Computed values

[HISS] RhCa2 (I4/mcm), neutral rhodium-site vacancy (V_Rh), 24-site supercell: density of states within about 0.4 eV of the Fermi level = 0.438 states/eV per atom
[r2SCAN+SOC] Bi2TiZr6 (P-62m), substitutional hafnium impurity at the zirconium site (Hf_Zr) (14-fold site), 5.56% Hf-doped: density of states within about 0.4 eV of the Fermi level = 0.746 states/eV per atom
[BLYP] Al3Ga4ZnCa2 (C222), substitutional tin impurity at the gallium site (Sn_Ga) (site 2 of 3), 1 out of 12: density of states within about 0.4 eV of the Fermi level = 0.230 states/eV per atom
[HSE06] MnIn2S2Se2 (Cm), Cu substituting for Mn, 1 in 4: density of states within about 0.4 eV of the Fermi level = 0.019 states/eV per atom, net spin moment of the cell = 4 μB, largest spin moment on one atom = 4.406 μB